DFT results

When monoclinic Zn2Zr3O8 (C2/m, #12) is calculated with PBE0, the average volume per atom is 12.8 A^3/atom.

We ran PBEsol+SOC on orthorhombic MnSiO3 (Pmma, #51) (fixed CuSiO3 cell) and found that its magnetic moment per atom is 1.00 μB/atom.